Computed values

r2SCAN+rVV10 predicts that Ti2(PO4)2(SO4) [#7] has a net moment of 0.0 μB/atom.

r2SCAN predicts that CsHgTl4 [#187] has a net moment of 0.0 μB/atom.

r2SCAN predicts that BaY4Si5O17 [P21/m] has a net moment of 0.0 μB/atom.

r2SCANh predicts that Al2Ge2O7 [#15] has a net moment of 0.0 μB/atom.

r2SCAN+rVV10 predicts that Ti3SnO [#63] has a net moment of 0.0 μB/atom.

rev-vdW-DF2 predicts that 3R-MoSe2 has a net moment of 0.0 μB/atom.

PBE0 gives MgTe2O5 [#60] a net moment of 0.0 μB/atom.

r2SCAN gives ZrTiIr [#107] a net moment of 0.0 μB/atom.

r2SCAN predicts that ZnTeO4 [#60] has a net moment of 0.0 μB/atom.

r2SCAN+U predicts that Li4NiSi2O7 [Cc] (remark: the magnetic order is undecided) has a net moment of 0.0 μB/atom.

r2SCAN+rVV10 gives Na2GeS3 [#2] a net moment of 0.0 μB/atom.

HSE06 gives ZnAl2GeN4 [#31] a net moment of 0.0 μB/atom.

r2SCAN predicts that MnAu2GeS4 [#82] has a net moment of 0.0 μB/atom.

r2SCAN predicts that Tb2MgTiO6 [P21/c] (remark: 4f moments left out) has a net moment of 0.0 μB/atom.

r2SCAN+U predicts that MgFeTi(PO4)3 [#161] has a net moment of 0.0 μB/atom.

HSE06 gives Pr2O2Te [#139] (remark: 4f moments left out) a net moment of 0.0 μB/atom.

r2SCAN+rVV10 predicts that Cd4Te3Se [#215] has a net moment of 0.0 μB/atom.

r2SCAN gives BiCuOSe [#129] a net moment of 0.0 μB/atom.

r2SCAN predicts that PtInGe [#216] has a net moment of 0.0 μB/atom.

r2SCAN predicts that Sr2RuTaO6 [C2/m] has a net moment of 0.1 μB/atom.

r2SCAN predicts that Ti3WN6 [Cmc21] has a net moment of 0.0 μB/atom.

r2SCAN+rVV10 predicts that AgCdInPo3 [#8] has a net moment of 0.0 μB/atom.

r2SCAN+rVV10 gives HgP [#166] a net moment of 0.0 μB/atom.

optB86b-vdW gives Pt2S3 [#166] a net moment of 0.0 μB/atom.